{"compound": "4H-SiC", "space_group": "P63mc", "system": "vacancy–Ti complex (V_C–Ti_Si), 4H polytype, charge +1, spin 1/2, on the hexagonal site of C and the quasi-cubic site of Si, about Cs symmetry, nucleus: C with 4 Si at 1.86 to 1.89 Å, 3.64 Å from the atom with the most spin, mean of 2 alike", "method": "DD-PBE0 on HSE06 geometries", "isotropic ¹³C hyperfine coupling a [MHz]": 10.2, "axial ¹³C hyperfine coupling b (A∥ = a + 2b) [MHz]": 2.61, "net spin on the atom (in its Voronoi cell) [electrons]": 0.027}